Calculated properties

We ran DFT-r2SCAN on Y₃Ni₄Si₄ [Immm, No. 71] and found that its resistivity times mean free path along worst axis is 21.8 ×10⁻¹⁶ Ω m². We ran r²SCAN+rVV10 shifted to the HSE06 gap on TlBiS₂ [R3̄m, No. 166] and found that its theoretical onset above band gap is 0.34 eV, its onset of direct absorption at 10 per μm is 2.06 eV, its direct absorption at 589 nm is 11 per μm and its efficiency of an ideal solar cell 0.5 μm thick by direct absorption is 21.4 %. We ran DFT-r2SCAN on Ba₃Zn₈ [Immm, No. 71] and found that its colour CIELAB (L*) is 85, its colour CIELAB (a*) is -3, its colour CIELAB (b*) is 13 and its colour CIELAB (C*) is 13. When CoSn(SO4)2 [P-1] is calculated with r²SCAN+U, the bulk modulus is 60 GPa. When Eu3As2S8 [R-3c] is calculated with r²SCAN+rVV10, the mean electron effective mass is 2.00 electron masses. We ran DFT-r2SCAN on Ta₆W₅Rh [Immm, No. 71] and found that its nearest neighbours (Ta–W) is 2.77 Å and its nearest neighbours (Ta–Rh) is 2.79 Å. When VFeNiRh [Pmmm, No. 47] is calculated with DFT-r2SCAN, the absorption of a small sphere in water (400 to 700 nm) is 7.4 μm²/μm³ and the absorption of a small sphere in water (700 to 1350 nm) is 2.3 μm²/μm³. When MgIn₂VO₆ [P1, No. 1] is calculated with r²SCAN+U, the gap slope with pressure is -10.8 meV/GPa, the theoretical gap slope with log volume is 1.66 eV, the theoretical least direct gap slope with log volume is 1.54 eV, the log moment slope with log volume is 0.39 and the hydrostatic bulk modulus is 154 GPa. When KLi₃B₄O₈ [R3̄, No. 148] is calculated with r²SCAN shifted to the HSE06 gap, the refractive index at long wavelengths is 1.55, the electronic permittivity is 2.41, the refractive index at 589 nm is 1.56, the birefringence at long wavelengths is 0.002, the birefringence at 589 nm is 0.002 and the Abbe number is 85. We ran DFT-r2SCAN on La4ScGa5 [P4/mmm] and found that its electrons per atom (filled shells, La 5d) is 2.2, its band centre from the Fermi level (filled shells, La 5d) is -1.91 eV, its electrons per atom (filled shells, La 4f) is 0.2, its band centre from the Fermi level (filled shells, La 4f) is -1.01 eV, its electrons per atom (filled shells, Sc 3d) is 1.8 and its band centre from the Fermi level (filled shells, Sc 3d) is -1.77 eV. We ran DFT-r2SCAN on Ni2Ga2Al [P-3m1] and found that its bulk modulus is 145 GPa. When Ca2Zn4InAl3 [P-4m2] is calculated with DFT-r2SCAN, the permittivity at 633 nm (ε1) is 4.3 and the permittivity at 633 nm (ε2) is 21.